Calculated properties

A (010)-oriented surface of barium platinum sulfide Ba6PtS5 in C2/m, monoclinic (thickness t = 20.1 Å) was studied in HSE12s+SOC, where its CBM depth below vacuum equals 1.95 eV. Within PBEsol, a niobium-for-vanadium substitution (Nb_V) (site 1 of 2) in intermetallic V5RuGa2 in P-4m2, tetragonal (substituted fraction x = 1/20) is found to have a density of states N(E) averaged over approximately EF ± 0.4 eV of 1.022 states/eV per atom. Within r2SCAN, Ru4Ta3NbC6 in P1 is found to have a formation energy per atom of -0.19 eV atom⁻¹. Within HSE06, intermetallic Sc5Rh4Sn in P4/mmm, tetragonal is found to have a computed electronic band gap of 0.00 eV. Within HSE06, a neutral Nb vacancy (site 2 of 5) in TaNb14Rh in P4/mmm (32-atom cell) is found to have a density of states N(E) averaged over approximately EF ± 0.4 eV of 0.840 states/eV per atom. Within PBEsol, Ga2Ge2O7 in P21/c, monoclinic is found to have a bulk modulus K of 108 GPa. A (10-11) film of Al (about 11 Å thick, with Co for the outermost Al) was studied in optB86b-vdW, where its density of states N(E) averaged over approximately EF ± 0.2 eV equals 0.483 states/eV per atom. CdI2-type VBr2 in P-3m1, trigonal was studied in HISS (remark: not the ground state), where its maximum atom-resolved spin moment equals 2.755 Bohr magnetons. Within PBEsol, a (001)-oriented film of potassium mercury selenide KHgSe (thickness ≈ 7 Å, indices referred to the ordered cell) is found to have a CBM depth below vacuum of 2.42 eV. Within r2SCAN, a silver-for-copper substitution (Ag_Cu) in stannite Cu2CdGeSe4 (substituted fraction x = 1/8) is found to have an a-axis lattice constant of 5.803 Å, a c lattice constant of 11.16 Å, an average distance from the dopant site to its 4 nearest neighbors of 2.600 Å and a volume change per atom of 1.689 %. Within rigid-ion Morse (force field), Sr2ZrTiO6 in Fm-3m is found to have a mean atomic volume of 13.1 Å^3/atom. Within r2SCAN, the (100) surface of TaSi2C3 in I-4m2 (7.9 Å film) is found to have a density of states N(E) averaged over approximately EF ± 0.2 eV of 0.423 states/eV per atom. A tin-for-indium substitution (Sn_In) in In2GeSiO7 in Cm, monoclinic (substituted fraction x = 1/6) was studied in HSE06, where its computed maximum bandgap in the neighbourhood of the Fermi energy equals 3.782 eV and its computed gap between the highest occupied and lowest unoccupied levels equals 0.000 eV. Within PET-OMAD-S (machine-learned potential), a gallium-for-aluminum substitution (Ga_Al) (next to 8 Ag and 4 Al) in intermetallic Ag5Al3 in P-4m2, tetragonal (substituted fraction x = 1/12) is found to have a substitution energy of 0.15 eV. A niobium-for-titanium substitution (Nb_Ti) in perovskite Ti3AlC (substituted fraction x = 1/24) was studied in r2SCAN+D3(BJ)-ATM+SOC, where its substitution energy equals 0.69 eV. Within r2SCAN, a neutral vacant zinc site (Va_Zn) (site 2 of 3) in cadmium mercury zinc selenide CdHg2Zn3Se6 in Pmm2, orthorhombic (24-atom simulation cell) is found to have a computed maximum bandgap in the neighbourhood of the Fermi energy of 0.668 eV and a computed gap between the highest occupied and lowest unoccupied levels of 0.000 eV.